DFT results

1. monoclinic Bi14O20(SO4) (space group Cm, No. 8), (20-1) face: r²SCAN+rVV10 specific surface energy 0.51 J m-2
2. rhombohedral Hf6Zn7 (space group R-3m, No. 166), (10-11) face: r2SCAN specific surface energy 1.90 J m-2
3. rhombohedral Zn3Al2S6 (space group R3, No. 146), (10-10) face: r2SCAN specific surface energy 0.65 J m-2
4. wolframite-type magnesium tungstate (space group P2/c, No. 13), (010) face: r²SCAN+rVV10 specific surface energy 0.85 J m-2
5. cubic lutetium stannate (Lu2Sn2O7) (space group Fd-3m, No. 227), (211) face: r2SCAN (remark: may be polar) specific surface energy 1.92 J m-2
6. triclinic Fe13Ge2 (space group P-1, No. 2), (010) face: r2SCAN specific surface energy 1.99 J m-2
7. rock-salt germanium selenide (space group Fm-3m, No. 225), (100) face: r2SCAN specific surface energy 0.16 J m-2
8. ThMo2Si2C (space group P4/mmm), (001) surface: r2SCAN specific surface energy 1.80 J m-2
9. tetragonal LaSnBi (space group P4/nmm, No. 129), (110) face: r²SCAN+rVV10 (remark: perhaps lowered by a distortion) specific surface energy 0.62 J m-2
10. rhombohedral Li3Mg5GeSb3 (space group R3m, No. 160), (10-17) face: r2SCAN specific surface energy 0.56 J m-2
11. tetragonal HfCuSiAs (space group P4/nmm, No. 129), (001) face: r2SCAN specific surface energy 1.45 J m-2
12. monoclinic ThNb2C2 (space group C2/c, No. 15), (131) face: r2SCAN specific surface energy 1.49 J m-2
13. cubic Ti6IrGa (space group Pm-3, No. 200), (210) face: r2SCAN specific surface energy 2.01 J m-2
14. monoclinic Tb2W2C3 (space group C2/m, No. 12), (20-1) face: r2SCAN specific surface energy 2.14 J m-2
15. LiBiF4 (space group I41/a), (123) surface: r²SCAN+rVV10 specific surface energy 0.59 J m-2
16. orthorhombic sodium thiocyanate (NaSCN) (space group Pnma, No. 62), (011) face: r2SCAN specific surface energy 0.13 J m-2
17. chalcopyrite magnesium germanium arsenide, (102) face: r2SCAN specific surface energy 0.69 J m-2
18. eta-carbide-type W3Co3N, (111) face: r2SCAN specific surface energy 2.68 J m-2
19. Zr3TaSi2 (space group Fmm2), (100) surface: r2SCAN specific surface energy 2.26 J m-2
20. rhombohedral LaMg2Ni9 (space group R-3m, No. 166), (10-17) face: r2SCAN specific surface energy 1.89 J m-2
21. triclinic PdAg4Au7 (space group P-1, No. 2), (1-21) face: r2SCAN specific surface energy 0.94 J m-2
22. triclinic KCl5 (space group P-1, No. 2), (101) face: r²SCAN+rVV10 specific surface energy 0.14 J m-2
23. tetragonal MgAl2SiN4 (space group I-42m, No. 121), (102) face: r²SCAN+rVV10 specific surface energy 2.61 J m-2
24. tetragonal LaPd2Sb2 (space group P4/nmm, No. 129), (103) face: r2SCAN specific surface energy 0.83 J m-2